Computed values

[transition-state theory on HSE06-D3(BJ)//r²SCAN+rVV10] amorphous SiO2 with 4.1 OH per nm², reaction O-H* + Hf(NMe2)4 → O-Hf(NMe2)3* + HNMe2 (Hf(NMe2)4 = tetrakis(dimethylamido)hafnium) at a full inhibitor layer of tris(dimethylamino)(methyl)silane (bound by SiMe(NMe2)3 + H* → SiC5H15N2* + C2H7N; 1.4 per nm²), 1.45 nm² cell, gas at 10 Pa (remark: not checked against measurements; one patch of a glass that a learned potential made; the slab has a lower form; with estimated vibrations): Arrhenius activation energy Ea with the adsorbed state as initial state, T = 250 °C = 0.65 eV, log10 of the surface reaction rate constant relative to the adsorbed state, k in s⁻¹, T = 250 °C = 3.3, decadic logarithm of the reverse reaction rate constant, k in s⁻¹, at 250 °C = 5.8, log10 of the fraction of impinging molecules that react at 250 °C = -7.3
[HSE] cubic Sc2O3, V_Sc-H_i associate, in its lowest form at each charge (remark: not checked against measurements): relaxation volume for q = -2, EF at the VBM = 5.5 Å³, relaxation volume of the defect with charge -2, electron chemical potential at the CBM = 2.9 Å³, lowest (most negative or least positive) strain derivative of the formation energy among defect orientations, (001) biaxial tension, charge state -2, Fermi level at the valence band maximum = -108 meV/%, largest (most positive) strain derivative of the formation energy among defect orientations, (001) biaxial tension, charge state -2, Fermi level at the valence band maximum = -33 meV/%, minimum ∂E_form/∂ε over orientations, uniaxial tension along [110] with lateral relaxation, charge state -2, Fermi level at Ev = -46 meV/%, upper limit over orientations of the formation energy vs. tensile strain slope, uniaxial stress along [110], charge -2, Fermi energy at the valence band edge = 17 meV/%
[r²SCAN+rVV10] free-standing (111) slab of polar orthorhombic (Pca21) HfO2 with 5 cation layers, polar axis c, with 4 H2O taken up on each face and 1 × (H⁺ taken off on the positive face and H⁺ added on the negative face) per 45 Å² cell (remark: not checked against measurements): ⟨dM–O⟩ for μ_3-O at the negative polar surface = 2.11 Å, mean Bader charge on O atoms coordinated to 3 cations on the negatively poled surface = -1.32 e, ⟨dM–O⟩ for μ_4-O at the negative polar surface = 2.17 Å, mean Bader charge on O atoms coordinated to 4 cations on the negatively poled surface = -1.33 e, mean bond distance to the cation for 1-coordinate OH on the negatively polarised face = 2.16 Å, average net Bader charge of 1-fold cation-coordinated OH at the negative polar surface = -0.68 e
[a collision-limit estimate on ωB97M(2)//PBE0-D3(BJ)] gas-phase reaction WI5 → WI4 + I (remark: not checked against measurements): log10 of the upper limit to the high-pressure-limit rate constant (s⁻¹) at 200 °C = 1.6, log10 of the upper limit to the high-pressure-limit rate constant (s⁻¹) at 300 °C = 4.1, log10 of the upper limit to the high-pressure-limit rate constant (s⁻¹) at 400 °C = 5.8
[PBE0-D3(BJ)//ωB97X-D3(BJ)] gaseous RuCl(CO)4, name: tetracarbonylchlororuthenium (remark: not checked against measurements): vertical ionization energy = 7.98 eV, adiabatic ionization energy = 7.65 eV, EA (vertical) = 2.15 eV, adiabatic electron affinity (AEA) = 2.76 eV, vertical detachment energy of the anion = 3.76 eV
[RPBE//rev-vdW-DF2] reaction of Mo(CH2CHCH2)4 gas with 24 N2O gas to form solid molybdenum, 12 CO2(g), 10 H2(g) and 24 N2(g) (remark: this method missed its lab check, putting depositions too far uphill): E_elec(products) − E_elec(reactants) = -57.41 eV, ΔrG at 200 °C, pi = 1 bar for every gas = -74.28 eV, ΔrG at 300 °C, pi = 1 bar for every gas = -77.20 eV, ΔrG at 400 °C, pi = 1 bar for every gas = -80.19 eV
[RPBE//rev-vdW-DF2] RuO2 adsorbed on Ru(10-15) (remark: the same calculation in rev-vdW-DF2 missed its lab check): adsorption energy E_ads (negative = bound) = -5.17 eV, E_f [reference phases: Ru(s), H2O(g), H2(g)] = 0.10 eV
[GGA-PBEsol] monolayer GeS (SnS type), relaxed from a polar start (remark: not checked against measurements): in-plane lattice constant along armchair = 4.031 Å, length of the zigzag lattice vector = 3.736 Å, thickness t between the top and bottom planes of atoms = 2.42 Å, off-center displacement of the metal ions along the armchair axis = 0.348 Å, 2D polarization (in-plane) = 366 pC/m, cation effective charge over the full polar displacement = 4.9 e
[HSE06 on r²SCAN+rVV10 geometries] 2H-phase MoS2 (P63/mmc) with 6.25% substitution of Br for S (dopant density 2.3×10²¹ cm⁻³), bulk layered crystal, periodic array of neutral dopants, at the undoped r2SCAN+rVV10 lattice, no spin-orbit coupling (remark: this method missed its lab check): computed carrier-induced bandgap shift at matched electron density (undoped host, uniform neutralising background) = -0.022 eV, electron optical mass in the jellium-doped pure host at equal carrier density = 0.768 m₀, unscreened Drude plasma energy with the dopants replaced by jellium at the same free-electron density = 2.03 eV
[DD-PBE0 on HSE06 geometries] β-Si3N4, O_i, charge -1, spin 1/2, about Cs symmetry (remark: this charge is never the stable one): total spin population on the N atoms = 0.25 electrons, total spin population on the O atoms = 0.76 electrons, total spin population on the Si atoms = -0.01 electrons
[LAK on r²SCAN geometries] amorphous mixed oxide of indium, gallium and zinc in the atomic proportions 3:1:2, In atom (bonded to 5 O at 2.13 to 2.19 Å), defect-free, quenched sample 6 (remark: such values missed their lab check, which had only other elements; a learned potential made the glass): quadrupole coupling constant C_Q of ¹¹⁵In = 209 MHz
[HSE] diamond cubic Si (Fd-3m), Pt on Si's site, net spin 1 μB at charge +1 and 0 μB at charge 0 (remark: the spin is unsure): mass-weighted atomic displacement between the relaxed +1 and 0 charge states = 2.43 amu^½ Å, largest atom displacement on changing charge state, +1/0 = 0.15 Å
[HSE06-D3(BJ) on r²SCAN+rVV10 geometries] monolayer BN supported by a polar CuInP2Se6 monolayer, √7×√7 on 1×1 cells, rotated by 19°, the polar layer strained to fit, the polar layer's dipole towards BN, which lies on its side with the Cu (remark: not checked against measurements): vacuum-to-vacuum electrostatic potential step (top minus bottom) = 0.535 V
[optB86b-vdW on r²SCAN geometries] Al3Sc (Pm-3m), Ni_Sc, rich limits set by the pure elements or spontaneous vacancies, ignoring other compounds (remark: not checked against measurements): solution energy of Ni under Al-rich conditions, relative to bulk Ni = -0.02 eV, solution energy of Ni under Sc-rich conditions, relative to bulk Ni = 1.89 eV
[RPBE on rescaled rev-vdW-DF2 geometries] atomic S on the Al/Ni-terminated NiAl(110) surface, 1.4 S atoms/nm², most stable site (remark: the same calculation in rev-vdW-DF2 missed its lab check on pure metals): sulfur chemisorption energy (gas reference: H2S minus H2, exothermic negative) = -1.25 eV
[a collision-limit estimate on ωB97M(2)//PBE0-D3(BJ)] gas-phase reaction SeH(tBu) → SeH + tBu (remark: not checked against measurements): log10 of the upper limit to the high-pressure-limit rate constant (s⁻¹) at 200 °C = -10.2, log10 of the upper limit to the high-pressure-limit rate constant (s⁻¹) at 300 °C = -5.3, log10 of the upper limit to the high-pressure-limit rate constant (s⁻¹) at 400 °C = -1.8
[HSE06 on r²SCAN geometries] amorphous In-Ga oxide (In:Ga = 3:1), In atom (bonded to 4 O; 3.46 Å from the defect) at an O vacancy (charge +2; the missing O was bonded to 2 In and 1 Ga; nearest metals In at 2.1 Å, Ga at 2.4 Å, In at 2.8 Å, In at 3.1 Å and In at 3.5 Å) (remark: such values missed their lab check, which had only other elements; a learned potential made the glass; includes a lasting rearrangement of the glass): quadrupole coupling constant C_Q of ¹¹⁵In = -196 MHz
[r²SCAN] CuAu-I ordered In0.5Ga0.5As (P-4m2), Pt_Ga, net spin 1 μB at charge 0 and 0 μB at charge -1 (remark: one charge would lose its carrier to a band): mass-weighted atomic displacement between the relaxed 0 and -1 charge states = 3.64 amu^½ Å, largest atom displacement on changing charge state, 0/-1 = 0.17 Å
[DD-PBE0 on HSE06 geometries] beta-Ga2O3 (C2/m), interstitial Ga, charge +2, spin 1/2, about Cs symmetry, nucleus: Ga with 4 O at 1.86 to 2.00 Å and 1 Ga at 2.49 Å, part of the defect, 2.49 Å from the atom with the most spin (remark: this charge is never the stable one): ⁶⁹Ga quadrupole coupling constant = -21.0 MHz, net spin within the atom's Voronoi cell = 0.177 electrons
[LDA on r²SCAN+rVV10 geometries] wurtzite Al0.67Sc0.33N(0001) capacitor with short-circuited Pt(111) electrodes, 8 cation planes thick, ordered alloy with zigzag chains of the rarer cation, fcc Pt strained to fit the film, single domain, with 1 N added for each outermost cation at its top interface, polarized toward the top interface (remark: not checked against measurements): top-contact Schottky barrier for electrons minus that of the stoichiometric contact = -0.42 eV
[GGA-PBEsol] antipolar o-Hf0.5Zr0.5O2 (Pbca) with 18.8% Sm cation substitution compensated by 4.69% vacancies on the O sublattice, stress-free, one quasi-random Hf13Zr13Sm6O61 cell (remark: not checked against measurements; the antipolar phase is strongly distorted): shortest lattice parameter of the pseudocubic cell = 5.113 Å, intermediate pseudocubic lattice constant = 5.153 Å, pseudocubic long-axis length = 5.236 Å
[r²SCAN+rVV10] non-crystalline sp² BN, one NH3 molecule, at one cell's bottleneck, in a ring of 8 B and 8 N atoms, centred 1.71 Å from the nearest atom of the undisturbed glass, closest contact H to B 1.95 Å, at the transition state (remark: the glass is a bond-switching model; for the intact gas, which may also react with the glass; a lower path may be missing): 7th highest harmonic normal-mode frequency of the gas species with the glass network fixed = 650 cm^-1, 8th highest harmonic normal-mode frequency of the gas species with the glass network fixed = 530 cm^-1, 9th highest harmonic normal-mode frequency of the gas species with the glass network fixed = 470 cm^-1, 10th highest harmonic normal-mode frequency of the gas species with the glass network fixed = 400 cm^-1, 11th highest harmonic normal-mode frequency of the gas species with the glass network fixed = 300 cm^-1
[rev-vdW-DF2] HCHO(a) → HCO(a) + H(a) on the Ir(211) facet: C-H bond length in the transition state (breaking bond) = 1.37 Å, TS imaginary mode frequency with a frozen slab (absolute value) = 381 cm^-1, net QTAIM charge on the adsorbate in the transition state = -0.28 e, change in forward activation energy on including zero-point energy = -0.11 eV
[r²SCAN] amorphous In-Ga-Zn oxide (In:Ga:Zn = 1:3:6), Zn atom (bonded to 5 O; 3.62 Å from the defect) at an O vacancy holding one H (charge +1; as H on metal; the missing O was bonded to 1 Ga and 2 Zn; nearest metals Ga at 1.8 Å, Zn at 1.9 Å, Zn at 2.3 Å, Zn at 2.6 Å and Ga at 3.3 Å) (remark: such values missed their lab check; a learned potential made the glass): QCC C_Q for Zn-67 = -2.9 MHz, asymmetry parameter η of the electric field gradient tensor = 0.84
[r²SCAN+rVV10] AlN (wurtzite), Si content 6.25% of cation sites, compensating cation vacancies 2.08% of cation sites, (0001) film at +1% biaxial strain, one quasi-random Al44Si3N48 cell (remark: not checked against measurements): cell length a = 3.126 Å, c-axis lattice constant = 4.937 Å
[HSE] interstitial O in a non-crystalline In-Ga-Zn mixed oxide (In:Ga:Zn = 2:1:3 by moles of metal), at a site where it rests at charge 0 as a peroxide ion, with O bonded to Zn at 1.95 Å, Zn at 2.13 Å, In at 2.24 Å, and O bonded to Zn at 2.02 Å, Ga at 2.16 Å, Zn at 2.47 Å (remark: a learned potential made the glass; not checked against measurements, and a related check on crystals missed; one site in one model; includes a lasting rearrangement of the glass): charge-state transition level (0/-2) referenced to the VBM = 1.65 eV
[harmonic transition-state theory on r²SCAN+rVV10//rev-vdW-DF2] CH2CC* → CHCC* + H* on the Si-terminated CoSi2(111) surface (remark: the same calculation in rev-vdW-DF2 missed its lab check on barriers): log10(k1/s⁻¹), forward step, T = 200 °C = 2.9, log10(k1/s⁻¹), forward step, T = 300 °C = 4.7, log10(k1/s⁻¹), forward step, T = 400 °C = 5.9, log10 kb (s⁻¹ per site, unit coverages) at 300 °C = 6.6
[r²SCAN] Al substituting for Mo in an amorphous SiO2 capacitor with Mo(110) electrodes and 1.8 additional O atoms per nm², in the electrode's outer plane at interface 1, at a site bonded to 6 Mo + 2 O, 8.9×10¹³ per cm² (remark: one site in one model; includes a wider rearrangement of the stack; only its sign was checked against measurements): ΔSBH for electrons (positive = increase in effective work function) = -0.01 eV
[RPBE//rev-vdW-DF2] Cl atom transfer from adsorbed AlH3Cl to the Al-terminated θ-CuAl2(001) surface, leaving AlH3* (remark: this method puts whole depositions too far uphill): reaction energy with each species adsorbed separately = 0.02 eV
[rev-vdW-DF2] H2(ads) on TiSi2(111) (C54 phase, Si termination) with a precoverage of 8.8 Si/nm², 1.36 nm² cell: net Bader charge of the adsorbate = -0.01 e, work-function difference between the surface with and without the adsorbate = -0.01 eV, highest adsorbate normal-mode frequency (harmonic approximation) = 4271 cm^-1
[r²SCAN] Cu (Fm-3m), (111) cleavage with Ge replacing Cu atoms at the fracture plane, 4.52 Ge per nm² or 1 per 4 primitive cells of the plane, neutral cell, cut between atomic planes 2.06 Å apart, with Ge in the crystal before cleaving: Bader charge on Ge = 0.00 e, nearest Ge–Cu separation = 2.527 Å, elongation along the sheet normal = 0.10 Å
[ωB97M(2)//PBE0-D3(BJ)] the gas-phase reaction YCl3(C2H4) → YCl3 + C2H4 (remark: not checked against measurements): ΔH_diss(298 K) of the bond = 77.2 kJ mol⁻¹